First-principles data

We ran r2SCAN on monoclinic Co2PdPt8 (C2/m, no. 12) and found that its magnetic moment is 0.6 μB/atom.
When ScZnAlSn (Pmmm) is calculated with r2SCAN, the bulk modulus is 80 GPa.
When TmCo2Ge2 (I4/mmm) is calculated with r2SCAN (remark: 4f moments left out), the volume dependence of the magnetic moment, ∂ln m/∂ln V is 8.78 and the incompressibility K is 116 GPa.
We ran r2SCAN on ScFeNi2C (P4/mmm) and found that its partial DOS of Sc 3d states at E_F per eV and Sc atom is 0.29, its partial DOS of Fe 3d states at E_F per eV and Fe atom is 0.50, its partial DOS of Ni 3d states at E_F per eV and Ni atom is 0.53 and its partial DOS of C 2p states at E_F per eV and C atom is 0.32.
When monoclinic C24H30CdN4O10S2 (C2, no. 5) is calculated with r2SCAN+rVV10, the elastic modulus c44 is 5.9 GPa, the elastic modulus c55 is 9.2 GPa, the elastic modulus c66 is 6.5 GPa, the elastic modulus c15 is -7.7 GPa, the elastic modulus c25 is 0.5 GPa and the elastic modulus c35 is -1.4 GPa.
When orthorhombic YPd2Zn5 (Immm, no. 71) is calculated with r2SCAN, the V_zz at the Y nucleus is 9.45 ×10²¹ V/m², the η_Q(Y) is 0.40, the V_zz at the Pd nucleus is -5.46 ×10²¹ V/m², the η_Q(Pd) is 0.57, the magnitude of the Pd quadrupole coupling constant is 87.1 MHz and the highest pure quadrupole resonance frequency of palladium is 24.7 MHz.
We ran r2SCAN on Pt2Cu5 (C2/c) and found that its resistivity–mean free path product along the worst axis is 16.1 ×10⁻¹⁶ Ω m².
When tetragonal ordered Hf0.5Ti0.5Mn (P4/mmm, no. 123) is calculated with r2SCAN, the resistivity–mean free path product along the worst axis is 6.92 ×10⁻¹⁶ Ω m² and the degree of transport spin polarisation is 19 %.
When monoclinic CaMoF5 (C2/c, no. 15) is calculated with r2SCAN+U, the conduction-band effective mass along c is 0.53 mₑ, the conduction-band effective mass along b is 4.6 mₑ and the electron effective mass perpendicular to the bc plane is 32 mₑ.
When tetragonal YSc2Mg3 (P4/mmm, no. 123) is calculated with r2SCAN, the nearest-neighbour Sc–Mg distance is 3.12 angstrom and the nearest-neighbour Y–Mg distance is 3.29 angstrom.
When Rb2Zn3(P2O7)2 (P21) is calculated with r2SCAN, the electron DOS mass m_de is 0.52 mₑ, the effective density of states in the conduction band at room temperature is 9.3e+18 per cm³, the splitting between the lowest and second-lowest conduction bands is 0.71 eV, the hole effective mass is 43 mₑ, the valence-band density-of-states effective mass is 13 mₑ and the valence-band effective DOS at room temperature is 1.1e+21 per cm³.
When Zr5Co2Au2 (Cmce) is calculated with r2SCAN, the V/N is 19 A^3/atom.
We ran r2SCAN shifted to the HSE06 gap on orthorhombic NaCm(CO3)2 (Pmc21, no. 26) and found that its refractive index extrapolated to infinite wavelength is 1.70, its high-frequency dielectric constant is 2.89, its index of refraction n for 589 nm light is 1.72, its static electronic birefringence is 0.124, its double refraction for 589 nm light is 0.130 and its reciprocal dispersive power is 67.
We ran r2SCAN+rVV10 on C8H15AlN4O8P2 (P-1) and found that its nearest-neighbour O–H distance is 1.03 angstrom, its nearest-neighbour N–H distance is 1.04 angstrom, its nearest-neighbour C–H distance is 1.08 angstrom, its nearest-neighbour C–N distance is 1.33 angstrom, its nearest-neighbour P–O distance is 1.49 angstrom and its nearest-neighbour Al–O distance is 1.73 angstrom.
When monoclinic ZnSc6S5 (C2/m, no. 12) is calculated with r2SCAN, the partial DOS of Zn 3d states at E_F per eV and Zn atom is 0.015, the partial DOS of Sc 3d states at E_F per eV and Sc atom is 0.55 and the partial DOS of S 3p states at E_F per eV and S atom is 0.055.
We ran r2SCAN on tetragonal Fe2Pd9Sb (P4/mmm, no. 123) and found that its magnetic moment is 0.0 μB/atom.